Compound & Space group & Theory & Calculated onset above band gap [eV] & Onset of direct absorption at 10 per μm [eV] & Direct absorption at 589 nm [per μm] & Efficiency of an ideal solar cell 0.5 μm thick by direct absorption [%] \\
\hline
Lu6IrBr10 & No. 2 & r²SCAN+rVV10 shifted to the HSE06 gap & 0.05 & 0.66 & 7.4 & 7.6 \\